compound & symmetry & system & theory & remark & minimum Zr–Zr nearest-neighbor distance [angstrom] & closest Zr···Al contact [angstrom] & minimum Al–Al nearest-neighbor distance [angstrom] \\
\hline
ZrAl$_3$ & I4/mmm & randomly distributed Zr vacancies, Al3Zr-type structure, defects on 48% of Zr positions, 12.0 per 100 lattice sites overall & GGA-PBEsol & a cell changed shape, which a film might not allow & 3.74 & 2.72 & 2.61 \\